First-principles data

crystal & case & theory & highest CO ligand spin population (Hirshfeld) & Hirshfeld spin population on the tetrahydrofuran ligand \\
\hline
gaseous W(CO)4(thf)⁺ & doublet, cation of: tetracarbonyl(tetrahydrofuran)tungsten & ωB97X-D3(BJ) & 0.18 & 0.01 \\